Computed values

bare W(110) surface, C atom (bonded to 3 F and C) of intact adsorbed CF3COOH, 0.88 nm⁻² coverage by RPBE ΔSCF on r2SCAN+rVV10 geometries (remark: its lab check passed, but had no case like this) => C 1s binding energy (referenced to the Fermi level, calibrated to one measured line) 291.48 eV
Si(CH2CH2CF3)(OH)2-OSiH3 + HF Si-O bond-cleavage step in water, on a cluster model of a low-κ film or silane monolayer, 3 additional explicit H₂O, etchant at 1 mol L⁻¹, associative reaction path by ωB97M-V/SMD//B3LYP-D4 (remark: this method missed its lab check; in ωB97M-V/SMD it lies below a neighboring minimum, so is no barrier from that side) => relative Gibbs energy of TS2 (hydrogen transfer, 25 °C, separated reactants as zero) 50.7 kJ mol⁻¹, Gibbs free energy change from the isolated reactants to transition state 3 (silicon–oxygen bond scission) at 25 °C 47.7 kJ mol⁻¹
amorphous In-Ga-Zn oxide (In:Ga:Zn = 2:1:3), O atom (bonded to 2 In and 1 Ga at 1.83 to 2.15 Å), defect-free, quenched sample 5 by r2SCAN with semicore states (remark: such values missed their lab check; a learned potential made the glass) => ¹⁷O C_Q 3.30 MHz
Hf-site Zn near the a-HfO2/a-InGaZnO4 interface, 0.5 Å from interface 2 in a-HfO2, coordinated by 8 O by HSE (remark: one site in one model; a metastable level; involves a charge at which the stack's own anions bond to each other; not converged with the cell's size; this method missed its lab check; includes rebonding) => Franck–Condon (vertical) transition level from charge -1 to 0, above Ev of a-InGaZnO4 0.38 eV, energy gained by relaxing the defect in charge state 0 from the geometry of charge state -1 1.52 eV, mass-weighted structural difference between the equilibrium geometries in charge states 0 and -1 11.9 amu^½ Å
Ruddlesden-Popper phase Sr5Ti4O13, (001) film clamped to the lattice of LaNiO3, space group Ccce, the ideal Ruddlesden-Popper cell's axes a ≤ b by LDA (remark: the same calculation in PBEsol on the r2SCAN+rVV10 structure missed its lab check) => optical dielectric constant ε_opt (E ∥ a) 5.94, ε∞ along b 5.94, optical-frequency dielectric constant for E ∥ c 5.62
gas-phase dissociative ionization e⁻ + VCl3(SMe) → VCl2(SMe)⁺ (rearranged) + Cl + 2 e⁻ by CCSD(T)//ωB97X-D3(BJ) (remark: not checked against measurements; some of this molecule's thresholds have a large triples correction) => 0 K thermochemical limit for the reaction 11.85 eV
AlN(0001) with a 3:4 ratio of adsorbed F to top-layer Al, surface F atom (bonded to Al; accepting an H bond from N; 0.1 Å below the adsorbate-free surface's top heavy atom; F-Al 1.68 Å) beside intact adsorbed NH3, 1.00 nm⁻² coverage by r2SCAN on r2SCAN+rVV10 geometries (remark: the slab has an unscreened polarization field; a bond of the surface opens) => initial-state Bader charge of F (no core hole) -0.86 e, final-state Bader charge of F, including the core-hole charge -0.02 e
hydroxylated monoclinic HfO2(-111), with 2.3 terminal OH and 2.3 bridging OH per nm², Sb atom (in C4H12N2Sb; bonded to 2 N, and to O of the surface) of the adsorbed product of the step O-H* + Sb(NMe2)3 → O-Sb(NMe2)2* + HNMe2, coverage 0.76 per nm² by r2SCAN ΔSCF on r2SCAN+rVV10 geometries (remark: not checked against measurements; the product may have lower forms) => initial-state part of the Sb 3d5/2 shift (relative to Sb bonded to 3 N in gaseous Sb(NMe2)3) 1.57 eV
N on Si's site with added H near the interface of nitrided SiO2 on Si(001), 7.6 Å deep in Si, measured from interface 1 by r²SCAN (remark: one site in one model; the passivant doesn't stay bonded at the defect; not checked against measurements) => hydrogen binding energy at εF = ε_VBM(Si), taking interstitial H at a depth of 8.6 Å in Si as the reference (positive when binding is favourable) 1.59 eV, binding energy relative to interstitial H at a depth of 8.6 Å in the Si (positive if bound) with the Fermi level at Si midgap 2.06 eV, BE vs. interstitial H at depth 8.6 Å in Si (EF at Si CB edge, positive = bound) 1.98 eV
MgAl2O4 with an amorphous structure, one triplet O2 molecule by r2SCAN+rVV10 (remark: not checked against measurements; a learned potential made the glass; the search can miss sites where the gas takes an electron or reacts; for the intact gas, which may also react with the glass; in some cells the gas is partly an ion, which semilocal DFT favours, or some of the gas's spin passes to the glass, or one of the path's saddles is unconfirmed, so the barrier may be too low, or a lower path may be missing, or what the saddle joins is unconfirmed, or another electronic state may be lower, or the top is approximate, as no saddle converged, or the gas reacts beyond the saddle, or the barrier is only a lower bound for its path) => activation energy for permeation, from the gas phase to the top of the easiest path through the glass (median of 5 cells) 3.14 eV, E_top − E_gas for permeation, ZPE included (highest point of the easiest path through the glass above the free-gas level, 5-cell median) 3.20 eV, median migration energy Em of 5 model cells (deepest site to the peak of the lowest-barrier path across the glass) 2.78 eV, ZPE-corrected diffusion barrier (highest point on the lowest-barrier path through the glass, relative to the most stable site, median of 5 cells) 2.78 eV
H_i near the a-La2O3/a-SiO2 interface, at a depth of 5.5 Å in amorphous La2O3 from interface 1, bonded to 1 La + 1 O for q = +2 and to 4 La for q = -1 by HSE (remark: one site in one model; includes a wider rearrangement of the stack; not converged with the cell's size; its depth differs with its charge; this method missed its lab check) => trap energy ET − EV for the +1/-1 transition, with respect to the a-La2O3 valence band 3.31 eV, Ec − E(+1/-1), amorphous La2O3 1.41 eV, trap energy ET − EV for the +1/-1 transition, with respect to the a-SiO2 valence band 5.46 eV, Ec − E(+1/-1), amorphous SiO2 2.01 eV
alpha-quartz O2Si, Sn on the Si site adjacent to Ga on the Si site, ground-state structure at each charge state q by DD-r2SCAN (remark: the supercell may bias an open shell's anisotropy; not checked against measurements) => lowest eigenvalue of the elastic dipole tensor in charge state 0 (positive for lattice expansion) 1.5 eV, P2 (q = 0), elastic dipole tensor eigenvalue with P1 ≤ P2 ≤ P3 (positive for expansion) 2.0 eV, maximum eigenvalue of the elastic dipole tensor Pij for q = 0 (positive = expansive) 9.8 eV
Ga7AlAs8 (F-43m), Cr on Al's site, an ordered alloy, with the pure elements as reservoirs by r2SCAN with HSE06 band edges (remark: not checked against measurements) => defect formation enthalpy with the Fermi energy at midgap 1.89 eV, equilibrium charge state for a mid-gap Fermi level 0.00 e
Ga dangling-bond site backed by three N and substituted with Ge, near the interface of SiO2 on the polar orientations of Al0.25Ga0.75N, 0.5 Å from interface 1 on the Al0.25Ga0.75N side, metal-face Al0.25Ga0.75N(0001) in contact with SiO2 by TASK (remark: one site in one model; the defect moves or rebonds away from this site; includes a wider rearrangement of the stack; the same calculation in HSE06 missed its lab check) => +2/+1 trap level above the Al0.25Ga0.75N valence band edge 1.61 eV
β-phase Si3N4 (0001) surface with areal densities of 6.0 NH2/nm² and 6.0 NH/nm², band of the N-H stretch of hydrogen-bonded NH2 bonded to Si (the higher in wavenumber of 2 such; one mode per cell) at the reacting site before the step N-Hf(NH2)(NMe2)2* + NH3 → N-Hf(NH2)2(NMe2)* + HNMe2 (earlier: Hf(NMe2)4 binds at N-H and loses NMe2 as HNMe2, then NH3 replaces the grafted group's NMe2 with NH2, releasing HNMe2), cell covering 1.5 square nanometres by GGA-PBEsol (remark: not checked against measurements; rough, from few k-points) => absolute IR intensity A per cell (E ∥ surface, both directions summed) 380 km/mol
Al2Cu (No. 140), randomly placed interstitial B atoms, c = 6.2/100 per lattice site by GGA-PBEsol (remark: the interstitials may not be on their most stable site) => density of states at the Fermi level 0.29 states/(eV atom)
Ga impurity in the bcc-Mo Σ3(110) twist GB, most open Mo substitutional site, solute coverage 1/0.84 nm⁻² by r²SCAN (remark: this method missed its lab check) => segregation energy relative to a substitutional site in bulk Mo (negative = favorable segregation) 0.07 eV
transformation of H2O plus Si(OH)3(PH2) into Si(OH)4 plus PH3 under aqueous conditions, in pure water, 1 M undissociated molecules, continuum solvation only by PBE0-D3(BJ)/SMD//B3LYP-D4 (remark: checked against only a few measurements) => ΔrG(25 °C) -83.3 kJ mol⁻¹
gaseous TeO2, name: tellurium dioxide by binary-encounter-Bethe (BEB) theory on G0W0 levels//ωB97X-D3(BJ) (remark: not checked against measurements) => electron energy E_max at peak ionization cross section 80 eV
reaction SiH2I2* → SiHI2* + H* on Si-terminated MnP-type RhSi(011) (axes b < a < c) precovered with 4.4 PF3 per nm², 1.58 nm² of surface per periodic cell by RPBE//rev-vdW-DF2 => reverse activation energy relative to the separately adsorbed products 0.93 eV, transition-state energy relative to the gas-phase reactant 2.37 eV
HfZrO4 (Pc), C on O's site next to C on O's site, polar orthorhombic phase, Hf and Zr in alternate (001) planes, charge +1, spin 1/2, on the O site with 2 Hf and 2 Zr at a mean 2.19 Å and the O site with 2 Hf and 2 Zr at a mean 2.19 Å, about C1 symmetry, nucleus: Hf with 7 O at 2.05 to 2.26 Å, 4.72 Å from the atom with the most spin by DD-PBE0 on HSE06 geometries (remark: hardly checked against measurements for such a metal; this charge is never the stable one; the isotropic part lacks core polarization) => isotropic hyperfine coupling constant of ¹⁷⁷Hf 10.5 MHz, axial part (A∥ − A_iso)/2 of the ¹⁷⁷Hf hyperfine tensor 0.72 MHz
an As dangling bond (backed by one Al, one Ga and one In) with added S near the interface of Al2O3 on As-terminated In0.5Ga0.5As(001), 0.8 Å into the In0.5Ga0.5As from interface 2, the lower As-terminated (001) face of In0.5Ga0.5As against Al2O3 by HSE (remark: one site in one model; shallow levels aren't counted; a lower structure may be missing; the passivant also bonds to other atoms; a nearby site is lower; a lower state of another sort isn't counted) => thermodynamically stable charge state for EF at the In0.5Ga0.5As valence band maximum 0.00 e, lowest-energy charge state with the Fermi level at the In0.5Ga0.5As CBM -1 e
amorphous HfO2 with one added Sn atom, EF at midgap by r²SCAN (remark: not checked against measurements; a learned potential made the glass) => thermodynamically stable charge state 2 e
PtSi (No. 62), free-standing 1.79 nm thick (001) film, slab of 24 atomic planes cleaved to leave Si 0.66 Å above the underlying Pt plane on each face, conduction along [010] at 300 K by RPBE on rescaled r2SCAN geometries (remark: not checked against measurements) => width-normalized ballistic conductance 10.1 G₀/nm, area-normalized ballistic conductance 0.435 ×10¹⁵ S/m², ballistic conductance per unit area relative to bulk 1.02, bulk-normalized conductivity (CRTA, same τ as bulk) 0.906
amorphous oxide of Ga and Zn in the atomic ratio 1:5, H atom (neighbours Zn at 1.69 Å (which has 3 O), Zn at 1.74 Å (3 O); nearest O at 2.42 and 2.66 Å) at an O vacancy holding one H (charge -1; as H on metal; the missing O was bonded to 1 Ga and 3 Zn; nearest metals Ga at 1.6 Å, Zn at 1.7 Å, Zn at 2.1 Å, Zn at 2.2 Å and Zn at 3.0 Å) by LAK on r2SCAN geometries (remark: such values missed their lab check, which had only other elements; a learned potential made the glass; it may ionize in a larger cell; metals trap two of the electrons, and in HSE06 such forms are almost never as stable as charge +1) => ²H C_Q 0.052 MHz, asymmetry ηQ of the quadrupole coupling tensor 0.23
reactant complex of the gas-phase protolysis Ni(Me-amd)2 + N2H4 → Ni(Me-amd)(NH2NH) + HMe-amd, singlet; HMe-amd: N,N'-dimethylacetamidine, Me-amd: N,N'-dimethylacetamidinate by ωB97X-D3(BJ) => distance between the Ni and N atoms whose bond is broken in the reaction 1.90 Å, Mayer bond order (MBO) of the Ni–N bond cleaved during the reaction 0.64, distance between the H and N atoms whose bond is broken in the reaction 1.05 Å, Mayer bond order (MBO) of the H–N bond cleaved during the reaction 0.87, Ni–N distance (bond formed in the reaction) 1.93 Å, bond order (Mayer) of the Ni–N bond formed on going from reactants to products 0.64
4H-SiC (P63mc), Sc on Si's site next to Si on C's site, 4H polytype, charge 0, spin 1/2, on the quasi-cubic site of C and the quasi-cubic site of Si, about C3v symmetry, nucleus: C with 3 Si at 1.82 to 1.86 Å and 1 Sc at 2.07 Å, 3.22 Å from the atom with the most spin, mean of 3 alike by r2SCAN on HSE06 geometries (remark: in a test radical the isotropic part was over 25% off the all-electron value) => carbon-13 contact hyperfine coupling 9.32 MHz, axial component b of the carbon-13 hyperfine tensor (A∥ = a + 2b) 3.26 MHz
Ti on Ta's site in amorphous Ta39Al14N47, mean over sites by PBEsol on r2SCAN geometries (remark: not checked against measurements; a learned potential made the glass) => substitution energy relative to bulk Ti and bulk Ta -0.90 eV
the first transition state in the aqueous cleavage of the Si-O bond of SiF3-OHf(OH)3 (a cluster model of a silicate of Hf) by OH⁻, 3 further explicit waters, etchant at 1 mol/L, associative path; at this point: Si-O forms and H transfer by ωB97M-V/SMD//B3LYP-D4 => bond order (Wiberg) of the Si–O linkage to the departing fragment 0.88, net atomic charge of the silicon centre from intrinsic atomic orbitals 2.02 e, leaving O atom charge (IAO) -1.00 e, WBI(Si–O, forming) 0.25
Ni cluster of 5 atoms on the Si(111) surface, each top Si site bearing a single CH3, non-reacted adsorption configuration by rev-vdW-DF2 (remark: the same calculation in r2SCAN+rVV10 missed its lab check; an atom lies within the surface; the lowest form lies wholly beneath the top layer; a larger cell may hold a lower, longer shape; the flat form isn't level) => energy of the heaped or upright form relative to the flat-lying form -0.13 eV
clean GaSb(110), reaction GeH4(g) → GeH3* + H* (dissociative adsorption; GeH3 goes to the Ga atom and H to the Sb atom) at two bonded surface atoms (bare Ga and bare Sb), 1.58 nm² cell by transition-state theory on ωB97M-V//r2SCAN+rVV10 (remark: r2SCAN+rVV10 missed its lab check on barriers) => log10(rate/s⁻¹) per free site from the gas at 1 Torr, 400 °C -3.5, log10(rate/s⁻¹) per free site from the gas at 1 Torr, 550 °C -2.2, log10(rate/s⁻¹) per free site from the gas at 1 Torr, 700 °C -1.2, log10 k_ads→TS (k in s⁻¹) at 400 °C 3.2, log10 k_ads→TS (k in s⁻¹) at 550 °C 4.9, log10 k_ads→TS (k in s⁻¹) at 700 °C 6.1
bare (110) surface of GaAs, etch step CH2F2(g) → CH2F (on 1 As) + F (on 1 Ga) (CH2F2 breaking its C-F bond), computational cell spanning 1.35 nm² in the surface plane by transition-state theory on rev-vdW-DF2//r2SCAN+rVV10 (remark: not checked against measurements) => log10(r/s⁻¹) for barrier crossing per vacant site from the gas at 1 Torr and 25 °C -8.3, log10(r/s⁻¹) for barrier crossing per vacant site from the gas at 1 Torr and 250 °C -4.0, log10(r/s⁻¹) for barrier crossing per vacant site from the gas at 1 Torr and 600 °C -1.5, log10 of the elementary-step rate constant in s⁻¹ from the adsorbed state at T = 25 °C -1.8, log10 of the elementary-step rate constant in s⁻¹ from the adsorbed state at T = 250 °C 4.0, log10 of the elementary-step rate constant in s⁻¹ from the adsorbed state at T = 600 °C 7.2